First-principles data

adlayer of atomic Cl on Al/Cu-terminated θ-CuAl2(101), cell cross-section 1.41 nm^2
functional: rev-vdW-DF2
remark: the surface itself rearranges; at best metastable in rev-vdW-DF2; lies above a mixture of thinner and denser layers in rev-vdW-DF2; may be far too high, as forms that rebuild the surface were set aside
WF at 10.7 per nm²: 5.54 eV
mean net charge per adsorbate from Bader analysis, coverage 10.7 per nm²: -0.74 e

Re in P63/mmc, free-standing 4.02 nm thick (0001) film, 18 atomic layers
functional: RPBE on rescaled r2SCAN geometries
remark: this method missed its lab check on elements' work functions
workfunction ϕ: 4.74 eV

TiSi2 in Fddd, self-supporting film (orientation (010), thickness 0.62 nm), 9-atomic-layer slab, a shortest and c longest, Si termination on both sides, each cut 0.72 Å above the next Ti plane, ordered N overlayer adsorbed on the top side at a coverage of 4.9 atoms nm⁻²
functional: RPBE on rescaled r2SCAN geometries
remark: this method missed its lab check on elements' work functions; partly reconstructed from the ideal cut
mean work function φ (upper and lower surfaces): 4.92 eV

HfN in Fm-3m, unsupported Ø 1.28 nm nanowire with [110] axial orientation, made, wire stoichiometry Hf18N18, 36 atoms in the 1D unit cell
functional: PBEsol on rescaled r2SCAN geometries
remark: this method missed its lab check on elements' work functions
workfunction ϕ: 3.71 eV

Ru in P6_3/mmc, self-supporting film (orientation (0001), thickness 2.99 nm), 14-atomic-layer slab, ordered H adsorption on the top side at a coverage of 7.9 × 10¹⁴ atoms/cm²
functional: PBEsol on rescaled r2SCAN geometries
remark: this method missed its lab check on elements' work functions
mean work function φ (upper and lower surfaces): 5.14 eV

WSi2 in I4/mmm, free-standing 1.14 nm thick (110) film, 5 atomic layers, with 5.6 F atoms/nm² adsorbed in an ordered layer on the top face
functional: RPBE on rescaled r2SCAN geometries
remark: this method missed its lab check on elements' work functions
mean work function φ (upper and lower surfaces): 5.07 eV

Pt in Fm-3m, self-supporting film (orientation (111), thickness 1.13 nm), 5-atomic-layer slab, ordered F adsorption on the top side at a coverage of 7.5 × 10¹⁴ atoms/cm²
functional: GGA-PBEsol
remark: this method missed its lab check on elements' work functions
mean work function φ (upper and lower surfaces): 6.79 eV

OsSi in Pm-3m, unsupported Ø 0.81 nm nanowire with [100] axial orientation, made, wire stoichiometry Os6Si6, 12 atoms in the 1D unit cell
functional: RPBE on rescaled r2SCAN geometries
remark: this method missed its lab check on elements' work functions
workfunction ϕ: 4.50 eV

adlayer of MeCp on Al-terminated D023-ZrAl3(110), cell cross-section 2.45 nm^2
functional: rev-vdW-DF2
WF at 0.4 per nm²: 4.04 eV
mean net charge per adsorbate from Bader analysis, coverage 0.4 per nm²: -0.80 e
WF at 0.8 per nm²: 3.96 eV
mean net charge per adsorbate from Bader analysis, coverage 0.8 per nm²: -0.81 e
WF at 1.2 per nm²: 3.83 eV
mean net charge per adsorbate from Bader analysis, coverage 1.2 per nm²: -0.80 e

rhodium (100) substrate carrying an adsorbed layer of atomic aluminum, cell cross-section 1.16 nm^2
functional: rev-vdW-DF2
WF at 0.9 per nm²: 5.09 eV
mean net charge per adsorbate from Bader analysis, coverage 0.9 per nm²: 1.32 e
WF at 3.4 per nm²: 4.50 eV
mean net charge per adsorbate from Bader analysis, coverage 3.4 per nm²: 1.33 e
WF at 5.2 per nm²: 4.30 eV
mean net charge per adsorbate from Bader analysis, coverage 5.2 per nm²: 1.30 e

Nb in Im-3m, self-supporting film (orientation (111), thickness 1.82 nm), 19-atomic-layer-thick film
functional: PBEsol on rescaled r2SCAN geometries
remark: this method missed its lab check on elements' work functions
workfunction ϕ: 3.91 eV